Simulation summary

When AlGa2ScN4 in Amm2, No. 38 (uniaxial strain ∥ [100]: +1.5%) is calculated with DD-RSH-CAM, the calculated energy gap is 3.92 eV.
We ran r2SCAN meta-GGA on In2BaP2 in R-3m, No. 166 and found that its calculated energy gap is 0.42 eV.